Calculated properties

An O atom (bonded to 2 Al at 1.80 to 1.83 Å and 1 Ga at 1.95 Å; 2.6 Å from the defect's centre; 1.2 Å into the amorphous Al2O3 from the interface) at an O vacancy (charge 0; 0.8 Å into the β-Ga2O3 from the interface) in a stack of amorphous Al₂O₃ layer on beta-Ga₂O₃(2̄01) was studied in HSE06 ΔSCF (remark: atoms' shifts narrowly missed their lab check; one small model of the interface; the glass has partly ordered), where its core-level O 1s binding-energy shift (relative to the same atom without the defect) equals 0.30 eV.